First-principles data

Task: estimate the r²SCAN+rVV10//rev-vdW-DF2 result for the reaction MoCl5* → MoCl4* + Cl* on Mo(321) precovered with 10.8 H per nm² (1.11 nm² cell) (remark: the same calculation in rev-vdW-DF2 missed its lab check on clean surfaces' barriers; the saddle has no imaginary mode on a rigid slab; the layer rearranges into a higher form than its reference, and a lower one may exist; the clean surface was searched harder than the layer; the clean surface's value is doubtful; further bonds break past the saddle).
Answer: E_TS(covered) − E_TS(clean), both relative to the gas phase 2.05 eV

Q: What does RPBE//rev-vdW-DF2 give for Si3H8_ads + I_ads → SiH3SiH2SiH2_ads + HI_ads on the Si-terminated tetragonal MoSi2(112) surface pre-covered by 5.6 iodine atoms per square nanometre (cell cross-section 1.24 nm^2) (remark: the barrier may be far too high, as the path may not begin at the reactant's lowest pose; the surface itself rearranges; the layer rearranges into a higher form than its reference, and a lower one may exist; the search may have missed a lower arrangement of the layer)?
A: The E_TS(covered) − E_TS(clean), both relative to the gas phase is 2.39 eV.

Q: What does r²SCAN+rVV10//rev-vdW-DF2 give for the reaction SiH3Cl* → SiH2Cl* + H* on Si-terminated CoSi2(111) precovered with 9.9 Cl per nm² (1.12 nm² cell) (remark: the same calculation in rev-vdW-DF2 missed its lab check on clean surfaces' barriers; the layer has a lower arrangement that the search missed; the surface itself rearranges; the layer rearranges into a higher form than its reference, and a lower one may exist; may include a further rebuilding of the surface; DFT didn't follow the whole path; the clean surface's value is doubtful)?
A: The E_TS(covered) − E_TS(clean), both relative to the gas phase is 1.85 eV.

Q: What does rev-vdW-DF2 give for the surface reaction HCOOH* → COOH* + H* over Ir(111) at a Me-amd coverage of 2.5 per nm² (1.61 nm² cell, Me-amd: N,N'-dimethylacetamidinate) (remark: this method missed its lab check on clean surfaces' barriers; it binds differently on the clean surface; the clean surface's cell may differ in width)?
A: The E_TS(covered) − E_TS(clean), both relative to the gas phase is -0.07 eV.

Task: estimate the r²SCAN+rVV10//rev-vdW-DF2 result for the reaction chd* → cyclo[CH2CHCHCHCHCH]* + H* on Ru(0001) precovered with 1.3 dmbd per nm² (1.59 nm² cell, chd: 1,3-cyclohexadiene, dmbd: 2,3-dimethylbutadiene) (remark: the same calculation in rev-vdW-DF2 missed its lab check on clean surfaces' barriers; the clean surface's cell may differ in width).
Answer: E_TS(covered) − E_TS(clean), both relative to the gas phase 0.38 eV

Task: estimate the optB88-vdW//rev-vdW-DF2 result for the reaction Rh(CH2CHCHCH2)(Cp)* + O* → Rh(CH2CHCHCH2)* + cyclo[CH(O)CHCHCHCH]* on Rh(211) precovered with 7.9 O per nm² (cell cross-section 1.78 nm^2) (remark: the same calculation in rev-vdW-DF2 missed its lab check on clean surfaces' barriers; the surface itself rearranges; the layer rearranges into a higher form than its reference, and a lower one may exist; the clean surface's value is doubtful; only an estimate, as no saddle converged; the clean surface's cell may differ in width).
Answer: E_TS(covered) − E_TS(clean), both relative to the gas phase 3.60 eV

Task: estimate the rev-vdW-DF2 result for the reaction SiH4* → SiH3* + H* on Ni/Si-terminated NiSi(111) precovered with 1.9 (EtCp) per nm² (1.54 nm² cell) (remark: this method missed its lab check on clean surfaces' barriers; the saddle has no imaginary mode on a rigid slab; the clean surface's cell may differ in width; the clean surface's value is doubtful; it binds differently on the clean surface).
Answer: E_TS(covered) − E_TS(clean), both relative to the gas phase -0.03 eV

Task: estimate the RPBE//rev-vdW-DF2 result for Si2H6* + Cl* → SiH3SiH2* + HCl* on Si-terminated TaSi2(10-12) with a Cl precoverage of 9.2 per nm² (cell cross-section 1.53 nm^2) (remark: the layer has a lower arrangement that the search missed; the barrier may be too high, as the path starts above the reactants' lowest state; the surface itself rearranges; may include a further rebuilding of the surface; the layer is metastable; the clean surface was searched harder than the layer; it binds differently on the clean surface).
Answer: E_TS(covered) − E_TS(clean), both relative to the gas phase 3.67 eV

Task: estimate the rev-vdW-DF2 result for SiHCl3* → SiHCl2* + Cl* on Si-terminated NbSi2(10-12) with 13.7 Si/nm² preadsorbed (cell cross-section 1.53 nm^2) (remark: this method missed its lab check on clean surfaces' barriers; the layer has a lower arrangement that the search missed; the clean surface's value is doubtful; it binds differently on the clean surface).
Answer: E_TS(covered) − E_TS(clean), both relative to the gas phase 0.66 eV

Task: estimate the RPBE//rev-vdW-DF2 result for the reaction ScCp3* → Sc(cyclo[CCHCHCHCH])Cp2* + H* on Al/Sc-terminated Al3Sc(111) precovered with 6.9 CH3 per nm² (cell cross-section 2.03 nm^2) (remark: the surface itself rearranges; the layer rearranges into a higher form than its reference, and a lower one may exist; it binds differently on the clean surface).
Answer: E_TS(covered) − E_TS(clean), both relative to the gas phase 1.77 eV

Q: What does optB88-vdW//rev-vdW-DF2 give for the reaction SiHCl3* → SiHCl2* + Cl* on Si-terminated PtSi(011) (axes b < a < c) precovered with 6.3 Cl per nm² (1.58 nm² cell) (remark: the same calculation in rev-vdW-DF2 missed its lab check on clean surfaces' barriers; the barrier may be too high, as the path starts above the reactants' lowest state; the surface itself rearranges; the clean surface's value is doubtful; it binds differently on the clean surface)?
A: The E_TS(covered) − E_TS(clean), both relative to the gas phase is 1.90 eV.